DFT results

Formula, Symmetry, System, Method, Strain energy [meV atom⁻¹], Tension-positive uniaxial stress [GPa]
K4Sb2O5, "Amm2, no. 38", -3.6% strain applied along the [001] axis, PET-OMat-S (machine-learned potential), 2.860, -1.398